NiZn2In (P63/mmc) / WC / near-Fermi-level density of states (DOS, window half-width ≈ 0.2 eV) 0.292 states/eV per atom